Relaxed structures from a DFT study of a Ge vacancy near the interface of Al2O3 on Ge(001)

They can include metastable forms and reference structures, such as a clean host or a free molecule. Learned potentials proposed many of the starting structures, and made any amorphous part.

A periodic cell (Al52Ge95H4O90), relaxed in r2SCAN:
241
Lattice="11.3521 0 0 0 11.3521 0 0.9681 0.4424 29.8057" pbc="T T T"
O 8.535 8.717 0.092
Ge 2.076 1.94 0.52
Ge 4.408 4.201 0.484
Ge 5.039 10.54 0.45
Ge 7.492 1.398 0.698
Ge 10.617 4.851 0.75
Ge 1.095 6.517 0.818
Ge 7.475 7.415 0.848
Ge 9.896 9.684 0.878
Ge 3.366 0.293 1.899
Ge 5.994 2.909 1.932
Ge 0.327 3.009 1.934
Ge 3.103 5.717 1.962
Ge 5.861 8.773 2.007
Ge 8.874 5.828 2.118
Ge 0.268 8.451 2.077
Ge 8.801 0.041 2.197
Ge 1.786 10.086 3.242
Ge 10.322 1.519 3.399
Ge 7.376 4.375 3.387
Ge 4.501 7.219 3.352
Ge 4.658 1.558 3.509
Ge 1.796 4.278 3.475
Ge 10.225 7.208 3.632
Ge 7.374 9.976 3.557
Ge 0.396 0.102 4.801
Ge 8.847 2.939 4.8
Ge 5.974 5.819 4.803
Ge 3.125 8.644 4.788
Ge 6.012 0.095 4.923
Ge 3.197 2.914 4.921
Ge 0.356 5.719 4.881
Ge 8.814 8.621 4.99
Ge 1.782 1.477 6.307
Ge 7.452 1.528 6.28
Ge 10.278 4.319 6.271
Ge 4.605 4.383 6.273
Ge 1.75 7.194 6.261
Ge 7.398 7.165 6.319
Ge 4.572 10.004 6.269
Ge 10.286 10.077 6.282
Ge 8.849 0.124 7.72
Ge 0.347 2.918 7.704
Ge 6.026 2.95 7.692
Ge 8.858 5.735 7.687
Ge 3.188 5.777 7.7
Ge 0.331 8.612 7.673
Ge 5.999 8.604 7.718
Ge 3.206 11.418 7.715
Ge 4.634 1.503 9.13
Ge 10.255 1.545 9.122
Ge 1.808 4.314 9.144
Ge 7.452 4.34 9.12
Ge 4.613 7.169 9.127
Ge 10.275 7.168 9.092
Ge 1.77 10.001 9.082
Ge 7.409 10.045 9.153
Ge 0.374 11.481 10.435
Ge 6.048 5.747 10.543
Ge 0.376 5.76 10.519
Ge 3.193 8.592 10.497
Ge 8.855 8.587 10.514
Ge 3.209 2.847 10.614
Ge 8.831 2.934 10.582
Ge 5.989 11.453 10.64
Ge 10.382 10.012 11.796
Ge 10.301 4.354 11.935
Ge 1.796 7.192 11.936
Ge 1.811 1.323 12.023
Ge 4.703 4.285 11.986
Ge 7.428 7.189 11.968
Ge 4.398 10.094 12.002
Ge 7.468 1.522 12.081
Ge 11.711 2.84 13.318
Ge 3.291 5.767 13.309
Ge 5.873 8.639 13.282
Ge 0.673 8.938 13.282
Ge 9.07 11.39 13.294
Ge 9.033 5.905 13.362
Ge 6.167 3.052 13.579
Ge 2.599 10.874 13.7
Ge 7.455 10.033 14.511
Ge 1.829 4.296 14.614
Ge 10.453 7.494 14.635
Ge 4.51 7.271 14.823
Ge 10.531 1.328 14.882
Ge 7.798 4.372 14.863
Ge 5.36 2.146 15.822
Ge 11.778 5.871 15.837
Ge 6.386 6.073 16.007
Ge 8.671 8.577 16.012
Ge 6.965 0.423 16.084
Ge 8.665 2.293 16.155
Ge 3.036 2.796 16.177
Ge 2.508 8.565 16.172
Ge 0.964 11.511 16.612
O 7.581 7.255 16.68
H 10.911 5.13 16.877
O 1.425 6.986 16.928
O 1.796 1.856 17.198
O 5.991 3.246 17.169
O 9.104 9.525 17.391
O 3.437 9.179 17.495
H 7.062 11.307 17.509
O 3.375 3.725 17.68
O 5.782 5.924 17.72
O 8.718 2.446 17.981
O 6.364 9.162 18.117
O 11.749 10.933 18.133
Al 5.054 4.349 18.361
Al 1.774 3.164 18.621
Al 0.916 6.762 18.646
Al 6.54 7.415 18.56
Al 4.688 9.206 18.661
Al 7.006 2.473 18.797
O 5.79 1.261 18.913
O 1.542 5.087 18.938
O 11.358 3.055 19.002
Al 8.364 9.397 18.994
O 1.251 8.296 19.304
O 10.662 6.227 19.36
O 8.07 7.637 19.425
Al 11.686 9.751 19.459
Al 9.822 2.242 19.551
O 6.462 3.96 19.573
O 4.987 7.727 19.583
O 4.259 4.84 19.845
O 10.03 9.173 19.869
O 4.4 10.465 19.885
O 7.643 10.68 19.983
Al 11.171 4.605 20.051
Al 5.967 11.377 20.059
O 8.034 1.969 20.245
O 2.436 3.024 20.267
Al 2.619 4.93 20.421
Al 9.728 7.446 20.354
O 10.168 0.72 20.559
O 9.726 3.767 20.69
O 1.312 10.713 20.739
Al 5.562 4.423 21.079
Al 3.066 10.505 21.083
O 2.902 6.576 21.153
Al 4.469 7.494 21.261
Al 8.325 0.358 21.355
O 0.978 4.984 21.376
Al 8.35 3.14 21.567
Al 11.527 0.456 21.65
O 5.61 6.118 21.66
O 6.275 0.443 21.779
O 8.74 6.937 21.823
O 11.116 7.422 21.754
Al 2.67 2.37 21.891
O 3.435 0.672 22.003
O 4.534 3.3 22.041
Al 1.337 6.651 21.972
O 3.498 9.013 21.98
O 6.235 8.477 22.131
O 0.914 1.888 22.336
O 7.193 4.222 22.29
Al 7.036 6.93 22.266
O 8.724 1.701 22.541
O 8.389 10.362 22.703
Al 4.973 0.678 22.948
Al 9.987 7.103 23.075
Al 6.767 9.728 23.22
O 11.209 10.891 23.155
O 2.546 3.243 23.5
O 1.671 6.756 23.633
Al 3.862 9.115 23.726
O 5.162 10.428 23.729
Al 4.269 3.462 23.795
O 7.363 6.422 23.949
Al 9.707 10.258 23.964
Al 0.858 2.692 24.052
Al 7.07 4.574 24.082
O 10.345 5.792 24.249
O 9.919 8.464 24.191
O 4.835 1.833 24.276
Al 8.828 1.839 24.258
O 10.256 2.893 24.415
O 4.44 7.651 24.387
O 5.267 4.785 24.503
Al 1.022 10.908 24.541
O 7.348 2.773 24.569
O 2.592 10.039 24.617
Al 12.094 5.926 24.743
O 7.1 9.066 24.905
O 1.281 1.227 25.049
O 8.998 11.579 24.99
O 0.838 4.235 25.182
Al 9.906 4.394 25.396
Al 4.87 6.359 25.425
Al 7.636 7.402 25.406
O 11.212 10.05 25.579
O 8.126 4.72 25.672
Al 5.158 1.458 26.02
Al 10.693 8.255 25.951
O 11.98 6.967 26.169
O 6.559 11.71 26.183
Al 7.277 3.247 26.336
Al 6.416 9.956 26.341
O 3.706 0.571 26.429
O 9.031 7.615 26.441
Al 3.218 10.136 26.36
O 6.314 6.848 26.482
O 2.744 3.089 26.642
Al 2.108 1.432 26.746
O 3.739 5.872 26.697
Al 8.377 11.682 26.738
O 5.623 2.973 26.796
O 8.476 2.148 26.935
Al 0.895 3.829 26.961
O 10.428 4.04 27.049
O 2.73 8.498 26.961
O 4.851 9.591 26.964
O 1.684 10.966 27.224
Al 2.121 6.822 27.274
O 7.915 9.959 27.357
Al 11.255 10.57 27.433
O 11.925 2.158 27.492
Al 3.457 4.334 27.599
O 9.975 11.743 27.561
O 10.697 8.91 27.66
Al 10.125 2.268 27.77
O 1.765 5.072 27.869
Al 8.976 8.653 27.977
Al 6.386 6.798 28.291
Al 3.863 8.6 28.433
O 6.25 5.159 28.878
O 7.99 7.441 28.918
H 5.562 10.482 28.909
O 2.61 1.35 28.985
O 2.542 7.309 28.974
Al 2.126 11.032 28.995
O 5.233 7.772 29.061
H 10.996 5.014 29.188
O 11.761 10.786 29.303
O 9.615 2.576 29.443
O 3.961 3.755 29.357
O 3.285 9.908 29.454
O 7.334 0.713 29.683

A periodic cell (Al52Ge95H4O90, charge -2), relaxed in r2SCAN:
241
Lattice="11.3521 0 0 0 11.3521 0 0.9681 0.4424 29.8057" pbc="T T T"
O 8.514 8.733 0.079
Ge 5.037 10.538 0.442
Ge 2.068 1.941 0.515
Ge 4.405 4.211 0.476
Ge 7.481 1.401 0.697
Ge 10.612 4.852 0.752
Ge 1.089 6.52 0.817
Ge 7.467 7.42 0.839
Ge 9.88 9.687 0.878
Ge 3.359 0.288 1.886
Ge 5.984 2.913 1.926
Ge 0.319 3.005 1.931
Ge 3.095 5.716 1.962
Ge 5.853 8.772 2.004
Ge 8.864 5.829 2.111
Ge 0.253 8.451 2.072
Ge 8.79 0.044 2.196
Ge 1.774 10.084 3.236
Ge 10.312 1.518 3.4
Ge 7.367 4.375 3.385
Ge 4.496 7.216 3.353
Ge 4.647 1.553 3.5
Ge 1.789 4.271 3.473
Ge 10.216 7.203 3.63
Ge 7.367 9.971 3.557
Ge 0.386 0.097 4.796
Ge 8.836 2.936 4.8
Ge 5.965 5.814 4.804
Ge 3.114 8.641 4.782
Ge 6.001 0.092 4.918
Ge 3.186 2.902 4.917
Ge 0.347 5.714 4.878
Ge 8.805 8.615 4.989
Ge 1.765 1.469 6.308
Ge 7.44 1.523 6.281
Ge 10.266 4.318 6.271
Ge 4.597 4.369 6.27
Ge 1.742 7.188 6.26
Ge 7.388 7.161 6.323
Ge 4.558 10.001 6.266
Ge 10.276 10.072 6.282
Ge 8.838 0.117 7.719
Ge 0.331 2.912 7.703
Ge 6.016 2.941 7.695
Ge 8.847 5.728 7.69
Ge 3.177 5.759 7.69
Ge 0.324 8.606 7.669
Ge 5.983 8.603 7.712
Ge 3.19 11.411 7.713
Ge 4.619 1.489 9.134
Ge 10.24 1.539 9.127
Ge 1.798 4.299 9.146
Ge 7.448 4.324 9.128
Ge 4.607 7.146 9.113
Ge 10.274 7.16 9.092
Ge 1.761 9.99 9.086
Ge 7.395 10.037 9.155
Ge 0.363 11.476 10.428
Ge 0.372 5.748 10.517
Ge 6.043 5.739 10.536
Ge 3.189 8.56 10.476
Ge 8.846 8.577 10.5
Ge 3.197 2.832 10.616
Ge 8.818 2.925 10.592
Ge 5.973 11.443 10.645
Ge 10.346 10.02 11.786
Ge 10.308 4.342 11.944
Ge 1.795 7.177 11.931
Ge 1.773 1.334 12.026
Ge 4.677 4.295 11.987
Ge 7.418 7.192 11.967
Ge 4.38 10.055 11.989
Ge 7.445 1.511 12.102
Ge 0.673 8.959 13.228
Ge 11.642 2.793 13.346
Ge 3.292 5.771 13.312
Ge 9.029 5.897 13.35
Ge 5.869 8.608 13.278
Ge 9.07 11.426 13.294
Ge 6.169 3.081 13.582
Ge 2.586 10.855 13.648
Ge 7.454 10.033 14.483
Ge 1.807 4.283 14.579
Ge 10.47 7.496 14.606
Ge 10.679 1.124 14.947
Ge 7.854 4.329 14.899
Ge 4.534 7.245 14.866
Ge 5.355 2.155 15.825
Ge 11.765 5.851 15.822
Ge 6.983 0.445 16.046
Ge 6.43 6.037 15.966
Ge 8.682 8.583 15.985
Ge 8.774 2.227 16.112
Ge 2.534 8.544 16.104
Ge 3.043 2.875 16.198
O 7.571 7.277 16.674
H 10.863 5.085 16.818
Ge 1.296 11.416 16.81
O 1.39 6.927 16.942
O 6.013 3.196 17.224
O 1.806 2.008 17.262
O 9.11 9.509 17.386
O 3.458 9.164 17.465
H 7.015 11.359 17.491
O 3.424 3.839 17.674
O 5.826 5.904 17.705
O 8.736 2.406 17.976
O 6.399 9.183 18.161
O 11.733 10.978 18.233
Al 5.088 4.363 18.367
Al 6.566 7.402 18.508
Al 1.787 3.234 18.627
Al 0.906 6.763 18.64
Al 4.695 9.194 18.639
Al 7.004 2.446 18.782
O 5.78 1.255 19.043
O 11.372 3.086 19.048
O 1.554 5.107 18.976
Al 8.339 9.389 18.968
O 1.243 8.283 19.338
O 10.658 6.223 19.377
O 8.073 7.623 19.42
Al 9.834 2.257 19.522
Al 11.676 9.743 19.478
O 6.499 3.945 19.599
O 4.997 7.71 19.557
O 4.294 4.856 19.865
O 10.015 9.175 19.878
O 4.402 10.429 19.896
O 7.672 10.673 20.007
Al 11.173 4.614 20.084
Al 5.985 11.318 20.116
O 8.052 1.935 20.243
O 2.461 3.055 20.277
Al 9.717 7.451 20.344
Al 2.647 4.95 20.434
O 10.203 0.731 20.576
O 9.715 3.773 20.702
O 1.321 10.689 20.782
Al 5.59 4.435 21.084
Al 3.071 10.49 21.087
O 2.923 6.585 21.178
Al 4.492 7.505 21.242
Al 8.469 0.341 21.305
O 0.989 4.998 21.405
Al 8.333 3.13 21.544
Al 11.565 0.461 21.66
O 5.631 6.135 21.674
O 8.737 6.965 21.83
O 11.118 7.432 21.755
Al 2.691 2.389 21.886
O 6.235 11.572 21.905
O 3.425 0.672 22.01
O 4.558 3.3 22.049
Al 1.345 6.674 21.968
O 3.501 9.011 21.997
O 6.217 8.52 22.106
O 0.933 1.902 22.34
O 7.197 4.216 22.297
Al 7.035 6.986 22.27
O 8.708 1.694 22.533
O 8.451 10.363 22.662
Al 4.908 0.635 23.012
Al 9.993 7.115 23.068
Al 6.734 9.872 23.095
O 11.213 10.913 23.17
O 2.561 3.255 23.504
O 1.658 6.793 23.637
Al 3.839 9.09 23.746
Al 4.285 3.467 23.794
O 5.104 10.41 23.827
O 7.359 6.442 23.945
Al 0.871 2.701 24.047
Al 9.705 10.261 23.959
Al 7.078 4.59 24.073
Al 8.823 1.844 24.244
O 10.342 5.798 24.244
O 9.937 8.47 24.19
O 4.819 1.835 24.294
O 10.255 2.895 24.41
O 4.422 7.626 24.392
O 5.278 4.785 24.512
O 7.342 2.774 24.563
O 2.566 10.032 24.628
Al 1.013 10.919 24.556
Al 12.089 5.939 24.736
O 7.11 9.123 24.832
O 8.988 11.586 24.983
O 1.285 1.24 25.057
O 0.841 4.245 25.174
Al 9.902 4.398 25.384
Al 4.878 6.353 25.43
Al 7.622 7.469 25.367
O 11.199 10.063 25.589
O 8.126 4.719 25.662
Al 10.685 8.263 25.947
Al 5.146 1.47 26.037
O 11.972 6.973 26.17
O 6.551 11.734 26.178
Al 7.273 3.25 26.324
Al 6.4 9.975 26.273
O 3.698 0.578 26.443
O 9.015 7.638 26.42
Al 3.214 10.143 26.357
O 6.321 6.879 26.464
O 2.737 3.095 26.649
O 3.746 5.875 26.705
Al 8.366 11.688 26.731
Al 2.101 1.439 26.765
O 5.621 2.985 26.801
O 8.47 2.155 26.933
O 4.851 9.596 26.937
Al 0.888 3.837 26.954
O 10.423 4.049 27.038
O 2.726 8.502 26.956
O 1.672 10.969 27.222
Al 2.117 6.828 27.272
O 7.895 9.965 27.323
Al 11.243 10.572 27.438
O 11.913 2.168 27.493
Al 3.449 4.342 27.605
O 9.963 11.747 27.561
O 10.683 8.91 27.659
Al 10.114 2.275 27.768
O 1.758 5.082 27.859
Al 8.956 8.667 27.961
Al 6.387 6.81 28.274
Al 3.862 8.603 28.421
O 6.241 5.171 28.861
O 7.986 7.447 28.902
H 5.573 10.475 28.898
O 2.599 1.354 28.97
O 2.54 7.313 28.97
O 5.232 7.779 29.045
Al 2.118 11.035 28.993
H 10.999 5.02 29.186
O 3.954 3.76 29.347
O 11.753 10.787 29.299
O 9.604 2.582 29.438
O 3.285 9.915 29.434
O 7.332 0.714 29.669

A periodic cell (Al52Ge95H4O90, charge -4), relaxed in r2SCAN:
241
Lattice="11.3521 0 0 0 11.3521 0 0.9681 0.4424 29.8057" pbc="T T T"
O 8.53 8.771 0.074
Ge 2.085 1.964 0.519
Ge 4.418 4.235 0.487
Ge 5.049 10.574 0.45
Ge 7.508 1.419 0.717
Ge 10.613 4.879 0.751
Ge 1.094 6.542 0.823
Ge 7.479 7.46 0.84
Ge 9.897 9.718 0.885
Ge 3.368 0.319 1.892
Ge 5.994 2.935 1.928
Ge 0.313 3.021 1.919
Ge 3.095 5.734 1.972
Ge 5.854 8.8 2.003
Ge 8.86 5.856 2.106
Ge 0.256 8.472 2.084
Ge 8.795 0.059 2.222
Ge 1.777 10.123 3.231
Ge 10.31 1.549 3.412
Ge 7.356 4.408 3.383
Ge 4.49 7.249 3.352
Ge 4.655 1.582 3.51
Ge 1.776 4.287 3.475
Ge 10.205 7.22 3.636
Ge 7.361 9.986 3.573
Ge 0.391 0.128 4.797
Ge 8.817 2.967 4.8
Ge 5.95 5.842 4.803
Ge 3.107 8.68 4.776
Ge 5.996 0.114 4.932
Ge 3.179 2.928 4.922
Ge 0.33 5.731 4.887
Ge 8.797 8.63 5.005
Ge 1.723 7.233 6.239
Ge 1.758 1.502 6.323
Ge 7.433 1.551 6.289
Ge 10.234 4.339 6.285
Ge 4.569 4.412 6.272
Ge 7.361 7.182 6.334
Ge 4.535 10.039 6.283
Ge 10.285 10.097 6.272
Ge 8.856 0.134 7.702
Ge 0.295 2.927 7.712
Ge 5.977 2.962 7.683
Ge 3.127 5.811 7.675
Ge 8.819 5.758 7.711
Ge 0.335 8.648 7.68
Ge 5.948 8.623 7.719
Ge 3.166 11.445 7.749
Ge 7.397 4.338 9.12
Ge 1.735 4.357 9.125
Ge 4.506 7.217 9.119
Ge 10.268 7.207 9.088
Ge 1.742 10.027 9.148
Ge 7.396 10.066 9.111
Ge 4.59 1.543 9.163
Ge 10.261 1.506 9.159
Ge 8.793 2.906 10.54
Ge 5.94 5.772 10.472
Ge 11.671 5.792 10.55
Ge 8.852 8.626 10.486
Ge 0.426 0.18 10.562
Ge 3.063 2.871 10.594
Ge 3.216 8.696 10.585
Ge 5.962 11.42 10.593
Ge 7.383 7.186 11.839
Ge 4.555 4.344 11.914
Ge 10.215 4.322 11.923
Ge 10.3 10.075 11.862
Ge 7.408 1.514 12.027
Ge 1.746 7.256 11.958
Ge 4.352 10.295 12.133
Ge 1.932 1.3 12.213
Ge 6.017 8.762 13.096
Ge 11.664 2.853 13.277
Ge 8.674 5.668 13.259
Ge 3.174 5.806 13.342
Ge 5.821 2.855 13.419
Ge 11.641 8.68 13.36
Ge 8.975 11.441 13.375
Ge 10.102 7.14 14.545
Ge 4.44 1.074 14.596
Ge 4.66 7.385 14.584
Ge 1.738 4.288 14.655
Ge 7.392 10.091 14.656
Ge 7.373 4.209 14.818
Ge 10.338 1.522 14.952
Ge 3.406 9.239 15.648
Ge 1.058 9.392 15.614
Ge 11.444 5.612 15.833
Ge 6.491 0.64 15.93
Ge 6.255 6.085 15.927
Ge 3.062 2.657 16.003
Ge 8.618 8.495 16
Ge 8.351 2.335 16.161
Ge 0.592 0.328 16.6
H 10.563 4.681 16.7
O 7.491 7.177 16.714
O 0.882 6.807 16.856
O 1.736 1.831 17.105
O 3.831 9.553 17.306
O 9.177 9.348 17.407
H 6.282 11.552 17.374
O 6.187 3.335 17.536
O 3.361 3.633 17.539
O 5.589 5.964 17.631
O 8.726 2.451 17.945
Al 4.926 4.328 18.133
O 6.551 9.156 18.186
O 11.565 11.12 18.219
Al 1.804 3.123 18.522
Al 6.583 7.345 18.481
Al 0.855 6.732 18.566
Al 4.859 9.285 18.634
Al 7.002 2.521 18.885
O 1.631 5.082 18.891
O 11.419 3.023 18.993
Al 8.328 9.331 18.977
O 1.238 8.306 19.166
O 5.747 1.39 19.317
O 10.687 6.159 19.421
O 8.082 7.533 19.434
Al 11.655 9.757 19.372
Al 9.868 2.202 19.495
O 5.01 7.749 19.513
O 4.442 4.714 19.771
O 10.032 9.128 19.883
O 4.495 10.428 19.938
O 8.188 1.778 20.143
O 6.953 3.865 20.11
Al 11.209 4.538 20.064
O 7.683 10.616 20.063
O 2.517 2.988 20.195
Al 6.043 11.362 20.222
Al 2.735 4.885 20.314
Al 9.732 7.4 20.344
O 10.294 0.675 20.604
O 9.762 3.699 20.665
O 1.38 10.666 20.704
Al 5.646 4.441 21.122
O 2.982 6.526 21.088
Al 3.12 10.482 21.067
Al 4.521 7.515 21.203
Al 8.58 0.345 21.278
Al 8.184 3.225 21.347
O 1.08 4.899 21.344
Al 11.656 0.416 21.648
O 5.64 6.148 21.651
O 11.194 7.353 21.764
Al 2.72 2.402 21.857
Al 1.413 6.556 21.936
O 8.771 6.988 21.869
O 3.441 0.661 22.026
O 3.522 8.989 21.992
O 6.23 11.501 22.014
O 4.548 3.364 22.06
O 6.247 8.503 22.142
O 0.981 1.881 22.327
Al 7.061 6.948 22.306
O 8.592 1.763 22.455
O 7.313 4.317 22.471
O 8.508 10.378 22.665
Al 4.889 0.601 23.074
Al 10.049 7.114 23.073
Al 6.763 9.902 23.074
O 11.279 10.893 23.167
O 2.574 3.245 23.507
O 1.758 6.66 23.604
Al 3.86 9.069 23.746
Al 4.293 3.492 23.805
O 5.099 10.385 23.894
Al 0.889 2.687 24.031
O 7.35 6.479 24.011
Al 9.744 10.279 23.959
Al 8.805 1.878 24.147
Al 7.12 4.609 24.171
O 10.003 8.48 24.189
O 4.831 1.856 24.303
O 10.379 5.805 24.267
O 10.271 2.886 24.387
O 4.428 7.623 24.427
O 5.292 4.787 24.563
O 2.583 10.015 24.636
Al 1.047 10.918 24.564
O 7.356 2.763 24.657
Al 12.13 5.921 24.735
O 7.152 9.17 24.842
O 9.024 11.639 24.958
O 1.311 1.239 25.065
O 0.849 4.227 25.183
Al 9.94 4.379 25.383
Al 7.64 7.523 25.389
Al 4.918 6.361 25.454
O 11.224 10.079 25.601
O 8.17 4.718 25.727
Al 10.721 8.273 25.946
Al 5.176 1.503 26.043
O 12.027 6.991 26.147
O 6.578 0.413 26.181
Al 6.426 10.012 26.273
O 3.732 0.587 26.434
Al 7.307 3.248 26.393
O 9.047 7.673 26.425
Al 3.26 10.146 26.355
O 6.348 6.917 26.493
O 2.77 3.098 26.644
O 3.79 5.887 26.736
Al 8.406 11.723 26.711
Al 2.135 1.441 26.765
O 5.632 3.008 26.846
Al 0.921 3.829 26.959
O 10.456 4.028 27.046
O 2.772 8.508 26.963
O 4.891 9.617 26.966
O 8.47 2.161 27.058
O 1.714 10.971 27.231
Al 2.158 6.833 27.274
O 7.931 10.001 27.32
Al 11.283 10.58 27.441
O 11.959 2.167 27.518
O 10.008 11.757 27.542
Al 3.493 4.339 27.602
O 10.727 8.916 27.668
Al 10.152 2.274 27.8
O 1.789 5.085 27.849
Al 8.99 8.702 27.964
Al 6.409 6.838 28.294
Al 3.886 8.617 28.439
O 6.274 5.198 28.883
O 8.008 7.484 28.901
H 5.585 10.524 28.901
O 2.651 1.361 28.971
O 2.551 7.328 28.975
Al 2.148 11.049 29.004
O 5.25 7.793 29.076
H 11.015 5.065 29.174
O 3.974 3.782 29.348
O 11.78 10.813 29.307
O 9.685 2.567 29.488
O 3.303 9.921 29.454
O 7.355 0.74 29.686

A periodic cell (Al52Ge95H4O90, charge -4), relaxed in r2SCAN:
241
Lattice="11.3521 0 0 0 11.3521 0 0.9681 0.4424 29.8057" pbc="T T T"
O 8.52 8.777 0.068
Ge 2.074 1.975 0.524
Ge 4.406 4.245 0.484
Ge 5.037 10.582 0.459
Ge 7.499 1.429 0.716
Ge 10.601 4.888 0.763
Ge 1.083 6.551 0.822
Ge 7.467 7.469 0.839
Ge 9.885 9.726 0.883
Ge 3.357 0.33 1.901
Ge 5.986 2.948 1.929
Ge 0.303 3.031 1.932
Ge 3.085 5.746 1.973
Ge 5.845 8.81 2.013
Ge 8.849 5.871 2.117
Ge 0.247 8.485 2.084
Ge 8.788 0.071 2.223
Ge 1.764 10.135 3.241
Ge 10.297 1.56 3.424
Ge 7.344 4.42 3.394
Ge 4.476 7.26 3.363
Ge 4.646 1.598 3.515
Ge 1.768 4.304 3.483
Ge 10.199 7.239 3.644
Ge 7.353 10.004 3.58
Ge 0.377 0.139 4.814
Ge 8.804 2.978 4.816
Ge 5.937 5.853 4.817
Ge 3.09 8.69 4.793
Ge 5.986 0.133 4.942
Ge 3.17 2.944 4.931
Ge 0.327 5.752 4.899
Ge 8.788 8.648 5.015
Ge 1.748 1.518 6.331
Ge 7.415 1.571 6.314
Ge 4.555 4.427 6.292
Ge 10.229 4.358 6.289
Ge 7.351 7.2 6.343
Ge 1.705 7.253 6.274
Ge 4.526 10.052 6.287
Ge 10.265 10.118 6.294
Ge 8.843 0.16 7.732
Ge 0.29 2.952 7.721
Ge 5.959 2.979 7.715
Ge 3.127 5.832 7.705
Ge 8.812 5.774 7.714
Ge 5.945 8.646 7.734
Ge 0.299 8.666 7.715
Ge 3.149 11.451 7.749
Ge 1.73 4.375 9.144
Ge 7.4 4.365 9.132
Ge 4.523 7.239 9.148
Ge 10.223 7.218 9.13
Ge 7.385 10.082 9.144
Ge 4.571 1.531 9.174
Ge 10.257 1.542 9.173
Ge 1.725 10.048 9.162
Ge 5.978 5.813 10.505
Ge 0.399 0.199 10.577
Ge 3.052 2.859 10.597
Ge 8.79 2.943 10.56
Ge 11.659 5.815 10.567
Ge 8.8 8.632 10.555
Ge 3.201 8.715 10.595
Ge 5.938 11.421 10.634
Ge 4.58 4.332 11.852
Ge 10.194 4.383 11.949
Ge 10.301 10.074 11.876
Ge 7.402 1.535 12.028
Ge 7.311 7.249 11.986
Ge 1.725 7.295 11.969
Ge 1.875 1.332 12.25
Ge 4.25 10.344 12.17
Ge 3.178 5.758 13.237
Ge 11.568 2.857 13.327
Ge 5.805 8.76 13.262
Ge 5.875 2.935 13.414
Ge 8.758 5.774 13.354
Ge 11.731 8.816 13.418
Ge 8.934 11.427 13.361
Ge 4.456 1.161 14.528
Ge 1.768 4.282 14.59
Ge 10.208 7.309 14.629
Ge 2.086 10.337 14.639
Ge 4.499 7.206 14.716
Ge 7.32 10.107 14.65
Ge 7.467 4.222 14.834
Ge 10.332 1.412 14.988
Ge 11.747 5.858 15.798
Ge 6.453 0.658 15.92
Ge 6.279 6.032 15.934
Ge 3.086 2.688 15.984
Ge 8.571 8.55 16.001
Ge 2.752 8.398 16.08
Ge 8.364 2.289 16.15
Ge 0.773 0.251 16.501
O 7.475 7.2 16.691
O 1.435 7.041 16.828
H 11.012 5.138 16.951
O 1.751 1.857 17.07
O 9.114 9.428 17.395
H 6.171 11.587 17.358
O 6.174 3.31 17.534
O 3.37 3.653 17.525
O 3.534 9.076 17.481
O 5.625 5.941 17.651
O 8.719 2.444 17.938
Al 4.937 4.321 18.142
O 11.708 10.954 18.075
O 6.457 9.145 18.167
Al 1.811 3.123 18.492
Al 6.58 7.341 18.475
Al 0.963 6.753 18.559
Al 4.763 9.166 18.654
O 1.67 5.104 18.845
Al 6.989 2.502 18.88
O 11.416 3.05 18.951
Al 8.312 9.341 18.965
O 5.735 1.371 19.32
O 10.727 6.194 19.332
O 1.252 8.282 19.26
O 8.096 7.551 19.395
Al 11.679 9.747 19.364
Al 9.856 2.221 19.459
O 5.054 7.685 19.577
O 4.44 4.702 19.776
O 10.039 9.142 19.85
O 4.447 10.396 19.896
Al 11.195 4.56 20.013
O 7.665 10.61 20.043
O 8.186 1.777 20.131
O 6.942 3.853 20.103
O 2.503 2.992 20.176
Al 6.008 11.315 20.188
Al 2.734 4.884 20.303
Al 9.752 7.412 20.309
O 10.299 0.677 20.546
O 9.749 3.721 20.62
O 1.365 10.673 20.692
Al 5.639 4.421 21.123
O 2.986 6.513 21.096
Al 3.1 10.467 21.057
Al 8.572 0.342 21.247
Al 8.185 3.221 21.33
O 1.062 4.916 21.291
Al 4.533 7.491 21.252
Al 11.639 0.424 21.627
O 5.628 6.109 21.7
O 11.168 7.344 21.73
Al 2.714 2.395 21.839
O 8.761 6.981 21.829
Al 1.398 6.566 21.905
O 3.426 0.65 22.009
O 3.511 8.984 21.994
O 6.201 11.467 21.985
O 4.547 3.332 22.052
O 6.231 8.475 22.142
O 0.968 1.885 22.308
Al 7.062 6.925 22.299
O 8.607 1.753 22.434
O 7.33 4.306 22.464
O 8.494 10.371 22.638
Al 10.029 7.105 23.05
Al 4.876 0.589 23.056
Al 6.747 9.89 23.057
O 11.262 10.897 23.148
O 2.563 3.248 23.486
O 1.721 6.671 23.577
Al 3.843 9.067 23.749
Al 4.285 3.48 23.796
Al 9.729 10.273 23.935
O 5.088 10.378 23.888
Al 0.879 2.688 24.016
O 7.365 6.47 24.001
Al 8.801 1.871 24.129
Al 7.116 4.6 24.161
O 10.363 5.798 24.247
O 9.992 8.474 24.167
O 4.817 1.842 24.291
O 10.264 2.882 24.371
O 4.41 7.61 24.412
Al 1.031 10.919 24.55
O 7.35 2.751 24.638
O 5.286 4.779 24.552
O 2.569 10.017 24.631
Al 12.113 5.923 24.717
O 7.143 9.163 24.827
O 9.013 11.63 24.939
O 1.302 1.24 25.049
O 0.839 4.229 25.167
Al 9.928 4.374 25.369
Al 4.905 6.353 25.446
Al 7.633 7.519 25.38
O 11.214 10.074 25.586
O 8.159 4.707 25.715
Al 10.71 8.273 25.932
Al 5.168 1.494 26.032
O 12.014 6.991 26.131
O 6.57 0.406 26.165
Al 6.414 10.006 26.259
O 3.719 0.589 26.43
Al 7.299 3.235 26.377
O 9.039 7.671 26.414
Al 3.244 10.15 26.352
O 6.338 6.913 26.48
O 2.756 3.103 26.637
O 3.774 5.887 26.728
Al 8.398 11.714 26.694
Al 2.123 1.444 26.753
O 5.628 2.997 26.831
Al 0.906 3.831 26.946
O 4.877 9.615 26.949
O 8.463 2.151 27.041
O 10.442 4.026 27.031
O 2.755 8.511 26.956
O 1.701 10.976 27.224
Al 2.14 6.836 27.267
O 7.921 9.995 27.306
Al 11.274 10.576 27.433
O 11.946 2.167 27.503
O 9.999 11.752 27.527
Al 3.469 4.345 27.603
O 10.718 8.913 27.657
Al 10.14 2.269 27.789
O 1.767 5.089 27.839
Al 8.981 8.701 27.956
Al 6.4 6.84 28.285
Al 3.871 8.617 28.431
O 6.263 5.202 28.878
O 7.997 7.489 28.897
H 5.573 10.529 28.91
O 2.632 1.372 28.977
O 2.538 7.328 28.969
Al 2.135 11.059 29
O 5.238 7.795 29.062
H 11.004 5.07 29.186
O 3.96 3.793 29.344
O 11.767 10.813 29.299
O 3.291 9.927 29.439
O 9.672 2.566 29.475
O 7.342 0.748 29.692
